Relaxed structures from a DFT study of these cases:
- an N vacancy with added 2 H near the interface of Al2O3 on GaN(0001)
- an N vacancy near the interface of Al2O3 on GaN(0001)

They can include metastable forms and reference structures, such as a clean host or a free molecule. Learned potentials proposed many of the starting structures, and made any amorphous part.

A periodic cell (Al52Ga75H6N74O79, charge -1), relaxed in r2SCAN:
286
Lattice="11.4785 0 0 -0.4415 11.47 0 -0.3313 -0.3754 23.6772" pbc="T T T"
N 7.875 5.497 0.033
N 0.805 10.101 0.021
N 8.756 2.463 0.1
N 2.536 4.009 0.086
N 10.969 4.795 0.117
N 4.767 6.267 0.149
N 6.98 8.555 0.135
N 6.558 0.182 0.215
N 0.349 1.699 0.177
N 1.702 7.07 0.231
N 3.928 9.375 0.184
N 10.062 7.836 0.261
N 9.166 10.893 0.262
Ga 5.177 1.489 0.673
Ga 2.173 2.199 0.701
Ga 7.37 3.74 0.678
Ga 4.328 4.475 0.745
Ga 2.559 10.634 0.733
Ga 8.318 0.739 0.841
Ga 10.489 3.02 0.765
Ga 1.238 5.255 0.797
Ga 9.592 6.014 0.795
Ga 6.571 6.755 0.766
Ga 3.502 7.578 0.801
Ga 0.356 8.366 0.81
Ga 5.696 9.838 0.813
Ga 10.975 11.349 0.781
Ga 8.704 9.086 0.867
N 5.21 1.464 2.655
N 2.129 2.227 2.661
N 10.517 2.996 2.712
N 7.416 3.747 2.673
N 4.326 4.505 2.7
N 1.244 5.284 2.73
N 9.631 6.032 2.738
N 6.557 6.803 2.72
N 3.462 7.579 2.733
N 0.371 8.351 2.74
N 5.683 9.875 2.742
N 2.562 10.648 2.688
N 10.966 11.4 2.72
N 8.309 0.711 2.764
N 8.745 9.106 2.785
Ga 3.453 0.968 3.329
Ga 0.371 1.723 3.349
Ga 5.659 3.238 3.337
Ga 4.788 6.286 3.345
Ga 3.899 9.381 3.338
Ga 6.53 0.205 3.362
Ga 8.746 2.502 3.373
Ga 2.566 4.003 3.359
Ga 10.961 4.773 3.388
Ga 7.865 5.517 3.366
Ga 1.693 7.067 3.374
Ga 10.078 7.82 3.379
Ga 6.983 8.586 3.402
Ga 0.813 10.135 3.374
Ga 9.194 10.898 3.388
N 6.541 0.21 5.306
N 3.45 0.996 5.277
N 0.369 1.735 5.298
N 8.758 2.49 5.327
N 5.664 3.259 5.295
N 2.559 4.027 5.311
N 10.965 4.781 5.335
N 7.881 5.54 5.316
N 4.795 6.304 5.287
N 1.69 7.078 5.307
N 10.082 7.827 5.316
N 6.998 8.61 5.342
N 3.909 9.398 5.271
N 0.808 10.147 5.304
N 9.195 10.896 5.331
Ga 5.216 1.479 5.946
Ga 4.328 4.531 5.94
Ga 3.469 7.605 5.896
Ga 2.584 10.675 5.908
Ga -0.074 -0.046 5.952
Ga 8.307 0.698 5.971
Ga 2.122 2.251 5.975
Ga 10.528 2.998 5.982
Ga 7.428 3.763 5.961
Ga 1.245 5.31 5.998
Ga 9.644 6.056 5.988
Ga 6.557 6.818 5.951
Ga 0.367 8.356 5.959
Ga 8.781 9.103 5.991
Ga 5.667 9.896 5.956
N 3.507 7.637 7.798
N 2.602 10.711 7.823
N -0.082 -0.033 7.883
N 8.305 0.681 7.924
N 5.218 1.496 7.89
N 2.111 2.274 7.939
N 10.526 2.989 7.933
N 7.43 3.767 7.911
N 4.316 4.554 7.893
N 9.645 6.058 7.939
N 6.576 6.836 7.893
N 0.367 8.387 7.873
N 8.812 9.091 7.944
N 5.689 9.917 7.904
N 1.228 5.335 7.955
Ga 3.453 0.999 8.541
Ga 8.751 2.466 8.541
Ga 5.643 3.277 8.518
Ga 4.778 6.367 8.452
Ga 7.02 8.635 8.53
Ga 3.897 9.419 8.485
Ga 0.842 10.182 8.487
Ga 6.522 0.232 8.591
Ga 0.358 1.704 8.609
Ga 2.548 4.072 8.596
Ga 10.938 4.777 8.618
Ga 7.878 5.557 8.559
Ga 1.747 7.154 8.622
Ga 10.165 7.815 8.645
Ga 9.224 10.89 8.569
N 4.834 6.333 10.386
N 3.81 9.515 10.418
N 1.004 10.287 10.358
N 3.467 1.138 10.493
N 8.691 2.404 10.477
N 5.623 3.312 10.457
N 7.8 5.529 10.521
N 7.024 8.672 10.469
N 9.257 10.863 10.519
N 6.457 0.249 10.569
N 0.338 1.645 10.597
N 2.529 4.097 10.584
N 10.79 4.646 10.572
N 10.141 7.697 10.627
Ga 2.142 8.46 10.664
H 4.173 7.003 10.776
Ga 7.398 3.721 11.041
Ga 2.086 2.288 11.149
Ga 10.43 2.863 11.135
Ga 4.338 4.607 11.088
Ga 6.545 6.884 11.089
Ga 8.852 9.081 11.117
Ga 5.595 9.871 11.065
Ga 8.288 0.619 11.187
Ga 5.159 1.612 11.222
Ga 2.621 10.889 11.161
Ga -0.42 11.204 11.204
Ga 1.054 5.233 11.297
Ga 9.517 5.961 11.287
Ga 0.374 7.58 11.763
H 8.325 0.545 12.725
O 7.314 3.333 12.879
O 4.873 4.851 12.876
O 6.609 7.331 12.867
O 5.343 9.847 12.892
O 1.895 2.044 13.021
O 3.88 7.334 12.976
H 3.054 7.84 12.995
O 9.109 8.947 12.962
O -0.159 10.648 13.018
O 4.639 2.142 13.057
O 10.325 2.793 13.074
O 0.997 4.515 13.079
O 2.646 10.888 13.065
O 9.02 6.087 13.168
Al 5.669 3.434 13.743
O 0.119 7.698 13.672
Al 8.174 7.654 13.706
Al 0.516 2.919 13.845
Al 8.716 2.856 13.886
Al 5.322 8.238 13.851
Al 4.198 10.724 13.938
Al 0.746 6.029 14.014
Al 3.992 5.834 14.103
Al 10.622 9.255 14.076
Al 1.6 -0.147 14.181
Al 3.084 2.403 14.36
O 0.248 1.083 14.813
O 8.589 1.319 14.799
O 2.345 6.112 14.84
O 6.929 8.567 14.895
O 5.484 0.408 14.96
O 4.112 3.9 14.967
O 11.033 5.266 15.037
Al 9.258 5.699 14.968
O 4.21 9.292 14.98
O 5.083 6.764 15.114
O 3.005 0.8 15.244
O 8.899 3.957 15.204
O 9.421 7.583 15.207
O 9.458 10.243 15.208
Al 10.101 0.509 15.33
O 6.549 2.948 15.264
O 0.72 9.95 15.307
O 1.534 3.074 15.365
Al 6.959 1.124 15.576
O 7.467 5.861 15.732
Al 7.976 9.578 15.938
Al 6.479 7.27 16.181
Al 7.426 4.15 16.347
Al 4.448 0.803 16.478
O 7.235 11.038 16.516
Al 0.713 1.989 16.599
Al 2.289 6.453 16.583
Al 4.337 4.024 16.742
Al 4 9.087 16.677
Al -0.285 5.04 16.755
O 2.461 8.204 16.826
O 10.453 1.285 16.859
Al 0.956 9.255 16.892
O 9.612 5.804 17.094
Al 9.548 7.59 17.093
O 6.11 1.355 17.193
O 3.843 2.399 17.23
O 0.699 6.343 17.207
O 7.903 8.285 17.177
O 5.917 4.493 17.439
O 5.262 8 17.37
O 10.766 8.878 17.414
O 3.938 10.71 17.433
O -0.079 3.466 17.499
O 3.24 5.252 17.472
O 8.509 3.712 17.802
Al 7.163 0.314 18.042
Al 9.646 2.387 17.974
O 1.561 1.37 18.083
O 1.573 9.883 18.497
O 8.529 1.133 18.69
Al 9.025 5.259 18.741
Al 3.298 2.313 18.916
O 9.714 7.284 19.064
Al 5.057 7.655 19.09
Al 10.274 9.258 19.128
Al 1.534 -0.012 19.224
O 5.91 10.756 19.221
O 2.118 3.657 19.325
Al 5.875 4.614 19.255
Al 4.092 10.649 19.338
O -0.618 10.991 19.314
Al 0.302 3.441 19.409
O 10.704 4.936 19.446
Al 2.925 5.304 19.397
O 3.744 8.81 19.42
O 8.692 10.107 19.359
O 10.582 2.148 19.51
O 4.648 5.995 19.489
O 3.417 0.614 19.588
O 1.719 6.644 19.554
Al 9.86 0.459 19.665
O 4.783 3.249 19.683
O 7.529 5.174 19.731
Al 1.952 8.45 19.665
Al -0.164 6.659 19.778
Al 7.121 9.649 19.836
O 6.503 8.06 19.934
O 0.149 8.507 20.083
O 1.59 -0.256 21.139
O 6.739 2.086 21.334
O 0.542 3.606 21.316
O 3.051 5.098 21.316
O 3.995 10.629 21.313
O 9.311 0.619 21.395
O 5.812 4.752 21.526
O 10.804 6.308 21.536
O 2.057 8.682 21.483
O 3.408 2.276 21.577
Al 5.235 2.922 21.566
O 8.978 3.851 21.577
O 7.241 9.744 21.611
Al 3.181 0.459 21.679
Al 7.609 5.118 21.674
O 8.03 6.907 21.72
O 4.833 7.644 21.737
O 10.033 9.261 21.72
Al 0.485 9.603 21.754
Al 8.356 2.127 21.89
Al 2.239 3.623 21.887
Al 10.621 4.522 21.917
Al 6.641 8.058 21.881
Al 4.483 5.89 21.959
Al 3.683 9.016 22.012
Al 9.646 7.517 22.108
Al 8.761 10.467 22.123
H 0 1.309 22.833
H 6.259 -0.217 22.871
H 1.367 6.715 22.888
N 3.109 0.515 23.649
N 5.276 2.868 23.645

A periodic cell (Al52Ga75H6N74O79, charge -1), relaxed in r2SCAN:
286
Lattice="11.4785 0 0 -0.4415 11.47 0 -0.3313 -0.3754 23.6772" pbc="T T T"
N 7.867 5.483 0.031
N 0.797 10.075 0.035
N 8.744 2.438 0.104
N 2.532 3.99 0.082
N 10.959 4.77 0.103
N 6.967 8.541 0.147
N 6.542 0.155 0.228
N 0.34 1.667 0.18
N 4.755 6.25 0.156
N 1.688 7.047 0.244
N 3.908 9.351 0.185
N 10.05 7.82 0.29
N 9.156 10.873 0.285
Ga 5.163 1.467 0.673
Ga 2.16 2.175 0.697
Ga 7.362 3.722 0.67
Ga 4.321 4.455 0.745
Ga 2.547 10.61 0.747
Ga 10.48 2.992 0.756
Ga 1.225 5.227 0.793
Ga 9.584 5.988 0.792
Ga 6.56 6.735 0.768
Ga 3.486 7.556 0.812
Ga 0.347 8.342 0.833
Ga 5.671 9.811 0.828
Ga 10.969 11.319 0.801
Ga 8.302 0.715 0.852
Ga 8.688 9.066 0.888
N 5.185 1.415 2.66
N 2.113 2.169 2.661
N 10.504 2.944 2.704
N 7.4 3.705 2.663
N 4.315 4.466 2.701
N 1.228 5.238 2.731
N 9.613 5.996 2.737
N 6.531 6.765 2.724
N 3.438 7.537 2.746
N 2.539 10.594 2.708
N 10.955 11.348 2.74
N 8.285 0.667 2.776
N 0.355 8.308 2.763
N 8.723 9.068 2.807
N 5.645 9.83 2.76
Ga 3.431 0.905 3.347
Ga 5.646 3.188 3.328
Ga 2.554 3.944 3.338
Ga 6.506 0.157 3.374
Ga 0.354 1.672 3.36
Ga 8.73 2.46 3.368
Ga 10.936 4.723 3.371
Ga 7.844 5.476 3.353
Ga 4.763 6.248 3.358
Ga 1.673 7.019 3.391
Ga 10.061 7.78 3.394
Ga 6.955 8.547 3.407
Ga 3.866 9.327 3.379
Ga 0.795 10.084 3.415
Ga 9.179 10.861 3.403
N 6.512 0.139 5.319
N 3.421 0.889 5.303
N 0.346 1.658 5.314
N 8.739 2.436 5.318
N 5.65 3.182 5.282
N 2.55 3.929 5.28
N 10.924 4.712 5.309
N 7.851 5.485 5.296
N 4.757 6.252 5.308
N 1.659 7.001 5.329
N 10.06 7.781 5.338
N 6.959 8.562 5.342
N 3.854 9.312 5.325
N 9.181 10.853 5.344
N 0.778 10.065 5.355
Ga 5.182 1.407 5.95
Ga 7.412 3.709 5.948
Ga 4.314 4.451 5.908
Ga 1.22 5.198 5.935
Ga 6.537 6.764 5.938
Ga 8.282 0.65 5.965
Ga 2.104 2.16 5.974
Ga 10.508 2.933 5.981
Ga 9.612 5.996 5.969
Ga 3.418 7.522 5.97
Ga 0.345 8.273 6.018
Ga 8.739 9.064 5.981
Ga 5.615 9.827 5.978
Ga 2.538 10.583 5.997
Ga 10.946 11.351 6.004
N 4.315 4.444 7.846
N 1.207 5.129 7.849
N 8.275 0.642 7.912
N 5.167 1.404 7.891
N 2.102 2.145 7.933
N 10.514 2.914 7.934
N 7.42 3.714 7.891
N 9.61 6.002 7.908
N 6.557 6.782 7.871
N 3.415 7.496 7.918
N 8.742 9.075 7.921
N 5.588 9.83 7.923
N 2.518 10.57 7.945
N 0.354 8.245 7.965
N -0.527 11.338 7.957
Ga 4.792 6.234 8.423
Ga 8.739 2.424 8.542
Ga 5.65 3.184 8.491
Ga 2.562 3.936 8.524
Ga 6.958 8.585 8.522
Ga 6.497 0.152 8.556
Ga 3.417 0.876 8.589
Ga 0.348 1.639 8.63
Ga 10.916 4.725 8.585
Ga 7.854 5.504 8.564
Ga 1.665 6.875 8.641
Ga 10.047 7.775 8.617
Ga 3.817 9.277 8.606
Ga 0.767 10.023 8.635
Ga 9.176 10.858 8.585
N 4.952 6.139 10.34
N 5.706 3.171 10.412
N 6.483 0.206 10.495
N 3.405 0.897 10.549
N 8.77 2.445 10.476
N 2.762 3.815 10.493
N 10.854 4.797 10.524
N 7.803 5.519 10.524
N 9.867 7.829 10.547
N 6.904 8.666 10.451
N 3.77 9.359 10.55
N 9.178 10.912 10.532
N 0.35 1.65 10.632
H 4.093 6.647 10.582
N 0.732 10.036 10.601
Ga 0.999 6.155 10.891
Ga 7.436 3.703 11.048
H 2.12 4.446 10.962
Ga 10.51 3.001 11.111
Ga 4.489 4.443 11.092
Ga 6.549 6.876 11.118
Ga 8.658 9.167 11.126
Ga 5.554 9.894 11.062
Ga 8.259 0.685 11.177
Ga 5.171 1.472 11.161
Ga 2.127 2.145 11.239
Ga 2.477 10.629 11.225
Ga -0.116 -0.165 11.304
Ga 9.522 6.038 11.254
Ga 0.163 8.277 11.378
Ga 2.929 7.829 11.545
H 8.277 0.648 12.713
O 1.099 5.188 12.669
O 4.857 1.937 12.922
O 7.351 3.386 12.886
O 4.838 4.78 12.917
O 6.698 7.41 12.873
O 4.13 7.545 12.932
O 5.417 10.036 12.896
O 9.077 9.069 12.961
O 1.856 2.571 13.056
O 10.417 3.061 13.055
O 9.08 6.157 13.142
O -0.243 10.817 13.124
O 2.581 10.888 13.131
O 0.134 8.004 13.411
Al 5.637 3.306 13.743
Al 0.514 3.753 13.697
Al 8.244 7.711 13.7
Al 5.424 8.424 13.84
Al 8.773 2.924 13.867
Al 4.11 6.087 13.924
Al 0.863 6.471 13.872
Al 4.221 10.893 13.919
Al 10.578 9.339 14.106
Al 1.598 -0.208 14.338
Al 2.782 2.523 14.588
O 2.467 6.243 14.7
O 8.65 1.36 14.758
O -0.263 5.284 14.754
Al 9.359 5.745 14.917
O 6.992 8.635 14.909
O 5.501 0.504 15.026
O 4.122 3.649 15.001
O 4.309 9.437 14.979
O 0.392 0.912 15.145
O 5.124 6.815 15.143
O 9.562 7.629 15.147
O 6.642 2.996 15.25
O 9.002 4.021 15.189
O 2.981 0.874 15.268
O 0.748 9.81 15.315
O 9.463 10.287 15.283
Al 10.141 0.553 15.374
O 1.301 3.292 15.368
Al 7.011 1.192 15.597
O 7.562 5.936 15.726
Al 7.982 9.65 15.996
Al 6.53 7.316 16.171
Al 7.482 4.222 16.306
Al 4.47 0.88 16.502
Al 2.463 6.509 16.46
Al 0.608 2.009 16.637
Al -0.086 5.015 16.553
O 7.242 11.11 16.566
Al 4.379 4.001 16.73
Al 4.087 9.176 16.66
O 2.591 8.241 16.831
O 10.321 1.42 16.882
O 0.811 6.427 16.892
Al 1.009 9.168 16.906
O 9.806 5.802 16.96
Al 9.63 7.585 17.028
O 7.989 8.291 17.149
O 6.135 1.455 17.22
O 3.819 2.416 17.294
O 5.948 4.525 17.402
O 3.27 5.253 17.411
O 5.342 8.086 17.374
O 10.808 8.863 17.439
O -0.038 3.547 17.53
O 3.96 10.775 17.455
O 8.518 3.815 17.785
Al 7.136 0.384 18.087
O 1.5 1.406 18.112
Al 9.569 2.458 18.052
O 1.575 9.875 18.504
Al 9.092 5.348 18.691
O 8.486 1.191 18.783
Al 3.324 2.345 18.984
O 9.71 7.201 19.007
Al 5.072 7.682 19.075
Al 10.28 9.299 19.106
Al 1.531 0.001 19.211
Al 5.909 4.641 19.222
O 5.902 10.79 19.249
O 2.143 3.692 19.334
O -0.626 11.017 19.3
Al 0.32 3.457 19.391
Al 2.929 5.336 19.356
O 4.655 6.015 19.443
O 3.746 8.815 19.433
O 8.689 10.116 19.356
Al 4.081 10.659 19.353
O 10.57 2.185 19.527
O 10.709 4.938 19.505
O 1.676 6.65 19.47
O 3.394 0.619 19.6
Al 9.862 0.49 19.682
O 4.824 3.268 19.687
O 7.559 5.205 19.712
Al 1.942 8.451 19.659
Al -0.186 6.659 19.822
O 6.504 8.088 19.945
Al 7.115 9.682 19.857
O 0.114 8.504 20.084
O 1.574 -0.272 21.142
O 6.736 2.068 21.342
O 0.554 3.602 21.314
O 3.046 5.132 21.3
O 3.974 10.624 21.321
O 9.328 0.616 21.416
O 5.817 4.766 21.525
O 2.039 8.656 21.476
O 3.407 2.283 21.552
Al 5.249 2.93 21.561
O 8.966 3.841 21.58
Al 7.616 5.125 21.649
O 10.802 6.322 21.568
O 7.24 9.756 21.631
Al 3.163 0.456 21.68
O 8.03 6.917 21.728
O 4.832 7.641 21.743
O 10.027 9.259 21.743
Al 0.473 9.592 21.767
Al 8.352 2.119 21.895
Al 2.244 3.64 21.875
Al 10.616 4.51 21.887
Al 6.637 8.064 21.888
Al 4.483 5.891 21.969
Al 3.667 9.003 22.01
Al 9.637 7.521 22.144
Al 8.763 10.468 22.146
H -0.011 1.265 22.837
H 6.248 -0.249 22.885
H 1.349 6.7 22.901
N 3.096 0.495 23.649
N 5.266 2.849 23.642

A periodic cell (Al52Ga75H6N74O79, charge +5), relaxed in r2SCAN:
286
Lattice="11.4785 0 0 -0.4415 11.47 0 -0.3313 -0.3754 23.6772" pbc="T T T"
N 7.865 5.514 0.038
N 8.748 2.473 0.112
N 2.537 4.03 0.071
N 0.804 10.105 0.07
N 6.546 0.191 0.23
N 0.341 1.712 0.196
N 10.956 4.804 0.159
N 4.753 6.282 0.183
N 6.971 8.572 0.156
N 3.908 9.37 0.218
N 1.684 7.084 0.272
N 10.049 7.857 0.307
N 9.169 10.92 0.291
Ga 5.172 1.505 0.67
Ga 2.161 2.223 0.691
Ga 7.361 3.759 0.671
Ga 4.322 4.484 0.743
Ga 8.301 0.752 0.847
Ga 10.477 3.026 0.778
Ga 1.234 5.266 0.804
Ga 9.572 6.031 0.808
Ga 6.561 6.771 0.772
Ga 3.481 7.584 0.835
Ga 5.678 9.85 0.821
Ga 2.555 10.649 0.753
Ga 10.975 11.367 0.806
Ga 0.344 8.376 0.854
Ga 8.687 9.114 0.884
N 5.181 1.485 2.661
N 2.103 2.245 2.669
N 10.491 3.013 2.732
N 7.387 3.773 2.674
N 4.305 4.526 2.707
N 6.528 6.826 2.736
N 2.534 10.665 2.719
N 8.28 0.732 2.779
N 1.222 5.306 2.755
N 9.598 6.059 2.759
N 3.432 7.597 2.778
N 0.345 8.37 2.797
N 8.714 9.135 2.813
N 5.647 9.895 2.76
N 10.945 11.421 2.755
Ga 6.498 0.226 3.344
Ga 3.427 0.985 3.315
Ga 0.346 1.746 3.344
Ga 8.71 2.527 3.348
Ga 5.634 3.257 3.317
Ga 2.548 4.018 3.33
Ga 4.766 6.304 3.337
Ga 3.87 9.403 3.343
Ga 10.926 4.797 3.358
Ga 7.831 5.54 3.355
Ga 1.667 7.084 3.385
Ga 10.039 7.844 3.374
Ga 6.946 8.608 3.39
Ga 0.787 10.161 3.387
Ga 9.166 10.928 3.383
N 6.494 0.238 5.306
N 3.405 1 5.289
N 0.326 1.765 5.33
N 8.706 2.531 5.317
N 5.62 3.285 5.293
N 2.531 4.045 5.305
N 10.911 4.82 5.331
N 7.833 5.575 5.327
N 4.757 6.334 5.307
N 10.03 7.864 5.346
N 6.942 8.64 5.349
N 3.859 9.422 5.309
N 1.65 7.099 5.375
N 0.758 10.174 5.358
N 9.154 10.936 5.355
Ga 11.352 -0.011 5.946
Ga 8.253 0.748 5.918
Ga 5.169 1.508 5.908
Ga 2.099 2.272 5.923
Ga 10.463 3.04 5.92
Ga 7.376 3.798 5.93
Ga 4.298 4.556 5.907
Ga 1.196 5.288 5.91
Ga 6.516 6.852 5.936
Ga 3.456 7.631 5.871
Ga 0.302 8.389 5.917
Ga 8.709 9.144 5.946
Ga 5.624 9.933 5.93
Ga 2.537 10.694 5.914
Ga 9.585 6.088 5.957
N 8.239 0.755 7.893
N 5.141 1.523 7.869
N 2.088 2.313 7.917
N 10.452 3.074 7.902
N 7.367 3.814 7.902
N 4.276 4.588 7.888
N 1.173 5.314 7.945
N 6.513 6.885 7.91
N 3.446 7.649 7.857
N 0.312 8.379 7.942
N 8.716 9.144 7.93
N 5.613 9.955 7.906
N 2.515 10.704 7.887
N 11.341 0.004 7.972
N 9.575 6.114 7.957
Ga 1.687 7.107 8.211
Ga 6.466 0.285 8.519
Ga 3.398 1.014 8.508
Ga 0.315 1.838 8.456
Ga 8.688 2.532 8.499
Ga 5.594 3.293 8.476
Ga 2.541 4.087 8.529
Ga 7.798 5.591 8.534
Ga 4.754 6.363 8.47
Ga 6.929 8.679 8.516
Ga 3.847 9.44 8.474
Ga 0.773 10.168 8.461
Ga 9.085 10.938 8.485
Ga 10.864 4.837 8.551
Ga 10.024 7.883 8.581
N 8.691 2.536 10.448
N 5.557 3.301 10.422
N 4.756 6.381 10.425
O 1.873 7.061 10.409
N 3.793 9.465 10.437
N 6.426 0.353 10.489
N 3.337 1.022 10.476
N 0.3 1.875 10.485
N 7.754 5.586 10.529
H 1.276 7.823 10.45
N 6.876 8.734 10.496
N 0.726 10.205 10.467
N 9.102 10.946 10.502
N 2.519 4.174 10.6
N 10.836 4.868 10.61
N 9.978 7.883 10.602
Ga 11.3 0.093 10.673
Ga 7.32 3.76 11.039
Ga 2.086 2.328 11.084
Ga 10.384 3.039 11.14
Ga 4.367 4.621 11.076
Ga 1.114 5.347 11.082
Ga 6.484 6.915 11.094
Ga 3.671 7.735 11.136
Ga 5.559 10.062 11.057
Ga 2.492 10.715 11.11
Ga 8.197 0.79 11.176
Ga 5.066 1.582 11.151
Ga 9.44 6.097 11.239
Ga 8.571 9.218 11.205
Ga -0.232 8.927 11.483
H 8.266 0.641 12.706
O 0.617 6.393 12.745
O 7.243 3.247 12.827
H -0.359 6.277 12.804
O 1.844 2.436 12.923
O 4.92 4.743 12.896
O 6.499 7.32 12.922
O 3.965 7.599 12.949
O 5.29 10.167 12.888
O 4.607 1.909 12.978
O 8.913 8.94 13.038
O 2.5 10.669 12.957
O 10.298 2.775 13.053
O 9.136 6.138 13.138
O 0.021 9.522 13.137
Al 5.593 3.231 13.771
Al 4.295 6.079 13.832
Al 8.069 7.543 13.769
Al 5.334 8.613 13.788
Al 0.356 2.316 13.883
Al 8.607 2.804 13.899
Al 4.011 10.992 14.022
O 0.086 0.549 14.169
Al 1.151 10.836 14.176
Al 3.028 2.198 14.314
Al 10.345 9.124 14.428
O 2.711 5.786 14.515
Al 1.031 6.003 14.457
O 8.613 1.257 14.835
O -0.279 4.93 14.809
Al 9.444 5.628 14.935
O 6.869 8.554 14.923
O 2.983 0.479 14.985
O 4.172 3.406 15.008
O 4.271 9.463 15.002
O 5.44 0.553 15.088
O 8.926 3.967 15.128
O 9.727 7.571 15.116
O 6.701 2.922 15.196
Al 10.128 0.46 15.286
O 1.428 2.609 15.301
O 4.863 6.658 15.4
O 0.605 9.704 15.43
O 9.34 10.225 15.404
O 7.552 5.955 15.572
Al 6.986 1.139 15.654
Al 7.823 9.585 16.065
O 1.058 6.45 16.219
Al 2.959 6.483 16.244
Al 6.45 7.229 16.223
Al 7.477 4.19 16.27
O 10.671 1.493 16.611
Al -0.006 5.079 16.61
O 7.058 11.014 16.581
Al 4.582 0.848 16.671
Al 4.368 3.874 16.728
Al 4.127 9.205 16.722
O 2.683 8.183 16.781
Al 0.887 2.117 16.902
O 9.889 5.791 16.899
Al 1.064 9.018 16.968
O 7.963 8.167 17.096
Al 9.604 7.527 17.163
O 6.194 1.494 17.288
O 3.775 2.306 17.337
O 5.966 4.484 17.338
O 3.248 5.138 17.36
O 5.369 8.103 17.41
O 0.274 3.657 17.538
O 10.853 8.727 17.5
O 4.021 10.765 17.543
O 8.62 3.777 17.699
Al 9.673 2.389 17.869
Al 7.156 0.356 18.133
O 1.611 1.37 18.286
O 8.666 1.079 18.517
O 1.595 9.794 18.513
Al 9.095 5.252 18.755
O 9.657 7.086 18.998
Al 3.36 2.3 19.11
Al 5.09 7.675 19.128
Al 10.349 9.335 19.137
Al 5.906 4.624 19.203
Al 1.617 -0.084 19.298
Al 2.933 5.325 19.336
O 1.624 6.62 19.327
O 8.733 10.08 19.3
O 5.967 10.798 19.326
O -0.568 11.025 19.279
O 10.631 2.19 19.364
O 2.181 3.673 19.41
O 4.657 5.995 19.354
Al 0.36 3.483 19.477
O 10.746 4.923 19.454
O 3.757 8.795 19.46
Al 4.159 10.62 19.483
Al 9.927 0.505 19.653
O 3.468 0.554 19.67
O 4.859 3.248 19.664
O 7.556 5.136 19.689
Al 1.952 8.397 19.698
Al -0.22 6.637 19.858
Al 7.183 9.657 19.886
O 6.54 8.079 19.952
O 0.107 8.455 20.1
O 1.616 -0.323 21.168
O 6.76 2.08 21.314
O 0.532 3.605 21.343
O 3.04 5.185 21.282
O 9.342 0.645 21.356
O 4.011 10.586 21.391
O 3.413 2.294 21.512
O 5.809 4.783 21.516
O 2.041 8.597 21.501
Al 5.277 2.943 21.572
O 8.983 3.856 21.581
O 10.78 6.303 21.579
O 7.301 9.748 21.642
Al 3.199 0.448 21.718
Al 7.612 5.13 21.668
O 8.04 6.913 21.724
O 4.848 7.634 21.732
O 10.057 9.279 21.749
Al 0.492 9.572 21.827
Al 8.361 2.141 21.908
Al 2.255 3.67 21.858
Al 6.655 8.068 21.906
Al 10.612 4.515 21.973
Al 4.481 5.898 22.005
Al 3.669 8.97 22.052
Al 9.635 7.535 22.161
Al 8.799 10.503 22.154
H 6.248 -0.214 22.886
H -0.016 1.319 22.852
H 1.356 6.743 22.929
N 5.271 2.881 23.635
N 3.102 0.534 23.663
